First-principles data

hybrid DFT (HSE06) predicts that a (10-10) slab of CoPdSb2 (space group P-3m1) (d_slab = 10.3 Å) has a calculated electronic band gap of 0.0 eV.
hybrid DFT (HSE06) gives a (11-20) slab of BZr2 (space group R3m) (d_slab = 9.5 Å) a calculated electronic band gap of 0.0 eV.
hybrid DFT (HSE06) gives AsRhZr (space group Pnma) (remark: doubtful) a calculated electronic band gap of 0.2 eV.
DFT-PBEsol gives a (10-10) slab of GaNi2Y (space group R-3m) (d_slab = 11.8 Å) a calculated electronic band gap of 0.0 eV.
hybrid DFT (HSE06) gives a (11-20) slab of GeMoRu (space group P-6m2) (d_slab = 8.4 Å) a calculated electronic band gap of 0.0 eV.
hybrid DFT (HSE06) gives the (100) surface of Mg2CdZn2Se5 (space group I-4m2) (8.2 Å film) a calculated electronic band gap of 2.8 eV.
DFT-PBEsol gives the (110) surface of NbMoN (space group P4/nmm) (8.7 Å film) a calculated electronic band gap of 0.0 eV.
PBEsol+DMFT gives VHg2Ga (space group P4/mmm) a calculated electronic band gap of 0.0 eV.